{"compound": "Hf3 Se5 Te1", "space_group": "R3", "method": "PET-OMat-S+D3(BJ) (machine-learned potential)", "Hill shear modulus [GPa]": 26.15, "Young's modulus (Voigt–Reuss–Hill average) [GPa]": 61.93, "elastic constant C11 [GPa]": 108.3, "elastic constant C12 [GPa]": 19.17, "elastic constant C13 [GPa]": 8.44, "elastic constant C33 [GPa]": 40.46}
{"compound": "ordered Mo0.5W1.5Ta", "space_group": "P2/m", "method": "MACE-MPA-0 (machine-learned potential)", "Hill shear modulus [GPa]": 115.0, "Young's modulus (Voigt–Reuss–Hill average) [GPa]": 307.5, "Voigt-Reuss-Hill Poisson ratio ν_VRH": 0.337, "isotropic aggregate VP [km s⁻¹]": 5.287, "transverse sound velocity vt of the polycrystalline aggregate [km s⁻¹]": 2.619, "elastic-constant Debye temperature TD [K]": 342.6}